First-principles data

Within revTPSS, HfTiGe2Si2 (F222) is found to have a density of states within about 0.4 eV of the Fermi level of 0.338 states/eV per atom.
Within RPBE, the (110) surface of IrSn4 (Ccce) (5.6 Å film) is found to have a work function of 4.12 eV.
The (100) surface of Ga3AsSb2 (I-4m2) (8.5 Å film) was studied in PBEsol, where its ionization potential equals 4.57 eV.
Within PBE, the (010) surface plane of orthorhombic PbCsBr3 (Pnma) (7.0 Å thin film) is found to have a surface energy of 0.15 J/m2.
A neutral F vacancy in rutile MgF2 (P42/mnm) (24-atom cell, F-rich) was studied in revPBE+D3(BJ) (remark: doubtful: it includes the strain energy of another functional's geometry), where its formation energy equals 7.19 eV.
Within PBE, the (100) surface plane of ordered Mg0.5Zn0.5O (C2/m) (6.4 Å thin film) is found to have a mean distance to the nearest neighbour of 2.122 Å, a distance between the film's outermost nuclei of 4.369 Å and a shortest distance between two atoms of 2.077 Å.
Within PBE, the (010) surface plane of WV (Cmmm) (4.4 Å thin film) is found to have a density of states within about 0.2 eV of the Fermi level of 1.395 states/eV per atom.
Within LDA, InScO3 (R32) is found to have a hole mass (harmonic mean over directions) of 1.413 m_e.
Within LDA, a freestanding sheet of Sn2HfSSe5 (Cm) (number of layers: 1) (remark: doubtful) is found to have an electron affinity of 5.71 eV.
Within PBEsol, Ga4AlN5 (I-4) is found to have a lowest optical phonon at the zone centre (negative if imaginary) of 191.4 cm⁻¹.
Within PBEsol, the (100) surface of ZrO2 (Pca21) (13.1 Å film) is found to have an electron affinity of 3.70 eV. Measurements on ZrO2 (phase not stated) find an electron affinity of 2.4 eV.
Within r2SCAN, the (111) surface plane of face-centered cubic Ni (4.0 Å thin film) (remark: doubtful: it includes the strain energy of another functional's geometry) is found to have a surface energy of 2.11 J/m2. When Ni (Fm-3m) is measured, the mean surface energy is 2.28 J/m² (solid-vapor surface).
Hf3SrBa2O9 (Cmmm) was studied in r2SCAN, where its formation energy equals -3.74 eV/atom.
Within WC, the (010) surface plane of HfO2 (Pca2_1) (15.0 Å thin film) is found to have an ionization potential of 7.09 eV.
Within PBEsol, a freestanding sheet of ordered Sn0.5Ge0.5S2 is found to have a calculated widest gap near the Fermi level of 0.938 eV and a calculated gap between filled and empty levels of 0.938 eV.
A Ge_Al center (4-fold site) in Al4CuPt (R-3m) (1-in-16 replacement) was studied in r2SCAN+D3(BJ), where its substitution energy equals 0.63 eV.
Within PBE, B2 AlCo (remark: doubtful: it includes the strain energy of another functional's geometry) is found to have a formation energy of -0.58 eV/atom. In experiments on it, the formation enthalpy is -26.4 kcal/mol (CsCl type).
Within LDA, GaCsS2-mC16 (C2/c) (remark: doubtful) is found to have an electron effective mass of 0.29 m_e.
A freestanding sheet of GeBi2Se2Te2 (R3m) (2 ML) was studied in rev-vdW-DF2, where its mean distance to the nearest neighbour equals 2.943 Å, its height between the outermost atoms equals 24.43 Å and its mean spacing of the layers equals 13.56 Å.
Cr2MnS4 (I4_1/amd) was studied in LDA, where its lattice constant a equals 6.848 Å and its lattice constant c equals 9.685 Å.
A v_O (q = 0) center (site 2 of 3) in TiSi3O8 (Cmmm) (supercell of 24 atoms) was studied in PBEsol, where its calculated widest gap near the Fermi level equals 1.098 eV and its calculated gap between filled and empty levels equals 0.763 eV.
F substituting for C in a sheet of C (under +3.2% of biaxial strain in its plane, 1 in 32) was studied in PBEsol, where its lattice constant a equals 2.541 Å, its height between the outermost atoms equals 1.527 Å, its mean distance from the doped site to its 3 nearest neighbours equals 2.020 Å and its change in area per atom equals 0.000 %.
Within LDA, a v_Se (q = 0) center (site 2 of 6) in a sheet of Bi3SbSe6 (supercell of 20 atoms) is found to have a calculated widest gap near the Fermi level of 0.445 eV and a calculated gap between filled and empty levels of 0.428 eV.
Cu2NI (I-4m2) was studied in PET-OMAD-S (machine-learned potential), where its formation energy equals 0.30 eV/atom.